Computed values

crystal & system & theory & remark & stable charge state q at E_F = E_V (Al₀.₂₅Ga₀.₇₅N) [e] & stable charge state at the CBM of Al₀.₂₅Ga₀.₇₅N [e] \\
\hline
N on O's site near the interface of SiO2 on the polar faces of Al0.25Ga0.75N & 5.5 Å into the amorphous SiO2 from interface 2, the N face, (000-1), of Al0.25Ga0.75N against SiO2, at a site bonded to 2 Si & HSE06 & one site in one model; shallow levels aren't counted; a more oxidized form may be more stable; its depth differs with its charge & 3 & -1 \\
gallium vacancy near the interface of Si₃N₄ with the two polar faces of Al₀.₂₅Ga₀.₇₅N & 3.2 Å into the Al0.25Ga0.75N from interface 1, the metal face, (0001), of Al0.25Ga0.75N against Si3N4, at a site bonded to 4 N & HISS & one site in one model; shallow levels aren't counted; the defect moves or rebonds away from this site; a broken-symmetry spin state & 4 & -3 \\